DFT results

crystal; space group; functional; remark; result; observed
monoclinic PtAu2Zn8; C2/m, No. 12; DFT-r2SCAN; -; E_f -0.25 eV atom⁻¹; -
hexagonal Zr4C2SbP; P-6m2, No. 187; DFT-r2SCAN; -; "plasma energy ħω_p 3.16 eV; rms Fermi velocity ⟨v_F²⟩^(1/2) 3.42 ×10⁵ m/s; λ × ρ0 18.7 ×10⁻¹⁶ Ω m²; smallest principal plasma frequency 1.25 eV; largest principal plasma frequency 3.76 eV; ρλ product along the best axis 13.4 ×10⁻¹⁶ Ω m²"; -
tetragonal SrMg9Pt2; I4_1/amd, No. 141; DFT-r2SCAN; -; "mean atoms-in-molecules (AIM) basin volume for Sr 23.1 Å³; mean atoms-in-molecules (AIM) basin volume for Mg 13.3 Å³; mean atoms-in-molecules (AIM) basin volume for Pt 59.8 Å³"; -
tetragonal NiCoRhO4; P4_122, No. 91; r²SCAN+U; -; "occupation n_3d per Ni atom 8.2; normalized first moment of the occupied Ni 3d projected density of states about EF -3.14 eV; occupation n_3d per Co atom 7.1; normalized first moment of the occupied Co 3d projected density of states about EF -3.39 eV; occupation n_4d per Rh atom 7.1; normalized first moment of the occupied Rh 4d projected density of states about EF -2.95 eV"; -
AgMnIO6; P312; DFT-r2SCAN; -; "EFG tensor eigenvalue Vzz for Ag -3.21 ×10²¹ V/m²; EFG asymmetry (Ag) 0.02; EFG tensor eigenvalue Vzz for Mn 1.35 ×10²¹ V/m²; EFG asymmetry (Mn) 0.04; Mn quadrupolar coupling magnitude 10.8 MHz; frequency of the uppermost Mn NQR line 3.23 MHz"; -
LaCoAl; P21/c; DFT-r2SCAN; -; ⟨ε2^inter⟩ (800–2500 nm) 29; -
tetragonal Rb2MnCl2F2; I4/mmm, No. 139; r²SCAN+U; -; B0 30 GPa; -
tetragonal CaMgNiGe2; I-4m2, No. 119; DFT-r2SCAN; -; "reflectance (λ = 450 nm) 51 %; reflectance (λ = 550 nm) 47 %; reflectance (λ = 633 nm) 42 %; reflectance (λ = 650 nm) 42 %"; -
orthorhombic Ti3Co; Cmcm, No. 63; DFT-r2SCAN; -; "Neel temperature 117 K; T_ord (mean field) 167 K; TCW 150 K; magnon bandwidth 204 meV; spin-wave velocity vsw (maximum) 26 km/s; minimum spin-wave velocity 5.7 km/s"; -
tetragonal Ti8NiAg3; P4/mmm, No. 123; DFT-r2SCAN; metallic, and in good metals electrons carry most of the heat; "B/G 2.35; longitudinal acoustic velocity 5.56 km/s; transverse speed of sound 2.89 km/s; Debye-averaged speed of sound 3.24 km/s; Debye temperature (ΘD) 379 K; minimum lattice thermal conductivity 0.98 W/(m K)"; -
tetragonal CsV4Se8O24Cl; I4, No. 79; r²SCAN+U; -; "in-plane electron effective mass m*ab 28 m₀; electron effective mass along [001] 1.9 m₀"; -
hexagonal Zr5Sn3Sb; P6_3/mcm, No. 193; DFT-r2SCAN; -; "Zr–Sb nearest-neighbor distance 2.88 Å; Zr–Sn nearest-neighbor distance 2.92 Å; Zr–Zr nearest-neighbor distance 3.00 Å"; -
monoclinic La2Cu2Ag3; C2/m, No. 12; DFT-r2SCAN; -; "mean atoms-in-molecules (AIM) basin volume for La 23.0 Å³; mean atoms-in-molecules (AIM) basin volume for Cu 18.0 Å³; mean atoms-in-molecules (AIM) basin volume for Ag 22.4 Å³"; -
monoclinic Rb3CdF6; P2_1/c, No. 14; DFT-r2SCAN; -; μ_Cd 0.20 μB; -
triclinic Tl4HfS4; P-1, No. 2; r²SCAN with spin–orbit coupling; -; r2SCAN band gap with spin-orbit coupling 1.66 eV; -
monoclinic LiTa4O8; Cm, No. 8; DFT-r2SCAN; -; ρλ figure of merit along the worst transport axis 202 ×10⁻¹⁶ Ω m²; -
triclinic La(H2PO2)3·H2O; P-1, No. 2; r²SCAN+rVV10; -; "B/G 2.63; longitudinal acoustic velocity 3.78 km/s; transverse speed of sound 1.90 km/s; Debye-averaged speed of sound 2.13 km/s; Debye temperature (ΘD) 282 K; minimum lattice thermal conductivity 0.83 W/(m K)"; -
tetragonal Zn2Ga; I4/mmm, No. 139; DFT-r2SCAN; -; average volume per atom 16.0 A^3/atom; -
tetragonal TiFe6Ge; P4/mmm, No. 123; DFT-r2SCAN; -; "Ti 3d partial density of states at the Fermi level per eV per Ti atom 0.27; Fe 3d partial density of states at the Fermi level per eV per Fe atom 0.58; Ge 4s partial density of states at the Fermi level per eV per Ge atom 0.032; Ge 4p partial density of states at the Fermi level per eV per Ge atom 0.21"; -
triclinic AgCu2ThCl8; P-1, No. 2; r²SCAN+rVV10; -; "energy above hull (E_hull) 64 meV per atom; cohesive energy 3.80 eV atom⁻¹; mass density 4.12 g/cm³; formation energy with SOC -1.438 eV atom⁻¹"; -
alpha-Na2CO3; -; DFT-r2SCAN; -; "energy above hull (E_hull) 27 meV per atom; cohesive energy 4.90 eV atom⁻¹; mass density 2.44 g/cm³"; "Na2CO3 (C2/m): cohesive energy 2809.5 kJ/mol, or 4.8531 eV per atom (298 K); Na2CO3 (monoclinic, C2/m): density 2.532 g/cm³"
monoclinic MnPa2SeS4; C2/m, No. 12; DFT-r2SCAN; -; "occupation n_3d per Mn atom 5.3; normalized first moment of the occupied Mn 3d projected density of states about EF -3.81 eV; occupation n_6d per Pa atom 2.6; occupation n_5f per Pa atom 1.7; normalized first moment of the occupied Pa 5f projected density of states about EF -1.80 eV; occupation n_4p per Se atom 4.2"; -
monoclinic Tl4TiSe4; P2_1/c, No. 14; DFT-HSE06; -; "theoretical direct gap Eg^dir 2.66 eV; theoretical band-gap energy (incl. SOC) 2.36 eV; theoretical direct band gap with SOC 2.46 eV"; -
trigonal SrMgZn2Al2; P-3m1, No. 164; DFT-r2SCAN; -; "spectral width of the indefinite-permittivity range 0.00 eV; ⟨ε2^inter⟩ (800–2500 nm) 23"; -